Within r2SCAN, IrMn3Hf4 [Pmmm] is found to have a Fermi-level density of states g(E_F) in the presence of SOC of 1.07 per eV per atom and an E_coh (SOC) of 5.32 eV per atom.
Within r2SCAN+U shifted to the HSE06 gap, Li4FeSiO6 [C2] is found to have a threshold energy for direct absorption of 1 per micrometer of 3.55 eV, a theoretical optical absorption onset relative to E_g of 0.14 eV, a threshold energy for direct absorption of 10 per micrometer of 4.09 eV, an absorption coefficient at 589 nm from direct transitions of 0.00 per μm and a maximum theoretical PV efficiency for a 0.5-micrometer-thick absorber (direct absorption only) of 1.1 %.